With B2GP-PLYP-D3(BJ)//ωB97X-D3(BJ), we obtain for the reaction GaF(OH)2(g) + e⁻ → Ga(OH)2⁺(g) + F(g) + 2e⁻ (remark: not checked against measurements) a thermodynamic threshold energy at 0 K of 13.09 eV.
Calculations on the gas-phase dissociative ionization e⁻ + ZrCl2(NMe2) → ZrCl2 + NMe2⁺ + 2 e⁻ with ωB97M-V//ωB97X-D3(BJ) (remark: not checked against measurements; a ground state's spin is unsure; the ion is taken intact, though it has a lower isomer) yield a thermodynamic threshold energy at 0 K of 12.91 eV.